Simulation summary

Compound	Symmetry	System	Method	Remark	Result
BaCuGaP2	I-4m2	(100) surface, 7.9 Å film	PBE	-	electron affinity χ 3.3 eV
barium manganese oxide Ba2MnO3	C2/c	neutral manganese vacancy, 24 atoms/cell	HSE06	not the ground state	calculated widest band gap in the vicinity of the Fermi level 1.649 eV; calculated HOMO-LUMO gap 1.649 eV; net magnetic moment of the simulation cell (spin only) 13 Bohr magnetons; largest local magnetic moment (spin contribution) 3.799 Bohr magnetons